Computed values

According to r²SCAN, Cl substituting for O (Cl$_{O}$) in Cs$_{3}$TeO$_{4}$F [P$\bar{4}$3m] (1 out of 16) has a total spin magnetic moment of the cell of 1 Bohr magnetons and a largest on-site spin moment of 0.232 Bohr magnetons.
At the SCAN+rVV10 level, a neutral Nb-on-Ba antisite (Nb$_{Ba}$) (site 1 of 2) in NbBiBa$_{2}$O$_{6}$ [R3] (30 atoms per supercell) (remark: doubtful) shows a total spin magnetic moment of the cell of 1 Bohr magnetons and a largest on-site spin moment of 0.355 Bohr magnetons.
According to SOGGA, Mo substituting for vanadium (Mo$_{V}$) in VCuRb$_{2}$S$_{4}$ [Fddd] (1 out of 4) has a total spin magnetic moment of the cell of 1.001 Bohr magnetons and a largest on-site spin moment of 0.579 Bohr magnetons.
According to PBEsol, Ge substituting for B in SrB2PtO6 [R-3] (12.5% Ge) has a total spin magnetic moment of the cell of 1 Bohr magnetons and a largest on-site spin moment of 0.508 Bohr magnetons.
At the r²SCAN level, Bi substituting for Mn in Rb2MnF4 [C2/m] (1 in 4) shows a total spin magnetic moment of the cell of 4 Bohr magnetons and a largest on-site spin moment of 4.586 Bohr magnetons.
At the HSE06 level, Ti substituting for Bi (Ti$_{Bi}$) in BiCd$_{2}$YO$_{6}$ [R3] (1 out of 4) shows a total spin magnetic moment of the cell of 1 Bohr magnetons and a largest on-site spin moment of 0.248 Bohr magnetons.
At the LDA level, Ti substituting for Al (Ti$_{Al}$) in Al$_{2}$ZnSe$_{4}$ [I4$_{1}$/amd] (1 out of 8) shows a total spin magnetic moment of the cell of 1 Bohr magnetons and a largest on-site spin moment of 0.980 Bohr magnetons.
At the r²SCAN level, a neutral H monovacancy (V$_{H}$) (site 1 of 2) in Rb$_{2}$SiH$_{5}$F [I4mm] (36 atoms per supercell) shows a total spin magnetic moment of the cell of 0.999 Bohr magnetons and a largest on-site spin moment of 0.132 Bohr magnetons.
At the HSE06 level, Rh substituting for Co (Rh$_{Co}$) in Pt$_{3}$Co [Pm$\bar{3}$m] (1 out of 8) (remark: doubtful) shows a total spin magnetic moment of the cell of 25.8 Bohr magnetons.
At the HSE06 level, Si substituting for O (Si$_{O}$) in rock-salt BaO (1 out of 27) shows a total spin magnetic moment of the cell of 2 Bohr magnetons and a largest on-site spin moment of 0.463 Bohr magnetons.
At the PBEsol level, Ru substituting for Mo (Ru$_{Mo}$) (site 2 of 2) in beta′-MoO$_{3}$ (1 out of 8) (remark: doubtful: the moment doesn't fit the electron count, so bands are partly filled on this k-mesh) shows a total spin magnetic moment of the cell of 1.333 Bohr magnetons and a largest on-site spin moment of 0.489 Bohr magnetons.
At the r2SCAN+D3(BJ)-ATM level, Cu substituting for Se (site 1 of 2) in beta-SeO2 [Pmc21] (1 in 16) (remark: doubtful: the cell's symmetry or starting geometry may have kept it from a lower structure) shows a total spin magnetic moment of the cell of 3 Bohr magnetons and a largest on-site spin moment of 1.069 Bohr magnetons.
At the r2SCAN+rVV10 level, Fe substituting for Zn (site 1 of 8) in ZnS [P3m1] (1 in 24) shows a total spin magnetic moment of the cell of 4 Bohr magnetons and a largest on-site spin moment of 3.385 Bohr magnetons.
At the r2SCAN+D3(BJ) level, Se substituting for I (1-fold site) in TeI4 [P-1] (1 in 24) (remark: doubtful) shows a total spin magnetic moment of the cell of 0.926 Bohr magnetons.
At the PBEsol level, a neutral Be monovacancy (V$_{Be}$) in Cd$_{3}$BeS$_{2}$Te$_{2}$ [R3m] (32 atoms per supercell) (remark: doubtful) shows a total spin magnetic moment of the cell of 0.222 Bohr magnetons and a largest on-site spin moment of 0.043 Bohr magnetons.
According to TASK, S substituting for O (S$_{O}$) in OsRuSrO$_{6}$ [P312] (5.56% S doping) has a total spin magnetic moment of the cell of 0.008 Bohr magnetons.
At the LDA level, Cu substituting for Zn (site 1 of 2) in CdZn2Se3 [P3m1] (1 in 8) (remark: doubtful: the moment doesn't fit the electron count, so bands are partly filled on this k-mesh) shows a total spin magnetic moment of the cell of 0.630 Bohr magnetons and a largest on-site spin moment of 0.172 Bohr magnetons.
According to PBEsol, H substituting for O in tetragonal zircon BiVO4 [I41/amd] (1 in 24) has a total spin magnetic moment of the cell of 1 Bohr magnetons and a largest on-site spin moment of 0.593 Bohr magnetons.
At the PBEsol level, B substituting for C (B$_{C}$) in FeCdC$_{2}$O$_{6}$ [R$\bar{3}$] (1 out of 8) shows a total spin magnetic moment of the cell of 17 Bohr magnetons and a largest on-site spin moment of 3.720 Bohr magnetons.
At the LDA level, a neutral Ti monovacancy (V$_{Ti}$) in TiCa$_{2}$O$_{4}$ [Fddd] (28 atoms per supercell) (remark: doubtful: the run may have ended in a false, metastable or unconverged electronic or spin state) shows a total spin magnetic moment of the cell of 4 Bohr magnetons and a largest on-site spin moment of 0.989 Bohr magnetons.
According to rVV10, Co substituting for Zr (Co$_{Zr}$) in ZrTe$_{5}$ [Cmcm] (1 out of 6) (remark: doubtful: the moment doesn't fit the electron count, so bands are partly filled on this k-mesh) has a total spin magnetic moment of the cell of 3.5 Bohr magnetons and a largest on-site spin moment of 2.014 Bohr magnetons.
According to HSE06, In substituting for Zn in Mg5ZnO6 [P-3m1] (1 in 4) (remark: doubtful) has a total spin magnetic moment of the cell of 0.500 Bohr magnetons and a largest on-site spin moment of 0.155 Bohr magnetons.
At the HSE06 level, Si substituting for Al (site 1 of 4) in NiCu5Al4 [P3m1] (25% Si) (remark: doubtful) shows a total spin magnetic moment of the cell of 1.228 Bohr magnetons and a largest on-site spin moment of 1.216 Bohr magnetons.
According to HSE12s, Sb substituting for Sn (Sb$_{Sn}$) in SnCrO$_{2}$ [P6$_{3}$/mmc] (1 out of 8) has a total spin magnetic moment of the cell of 23.7 Bohr magnetons and a largest on-site spin moment of 2.694 Bohr magnetons.